Calculated properties

Task: estimate the r²SCAN result for Ag3Al2Hg (P-6m2).
Answer: incompressibility 91 GPa

Task: estimate the r²SCAN result for MgNi2O5 (Cmcm).
Answer: mean atomic volume 12.8 Å3/atom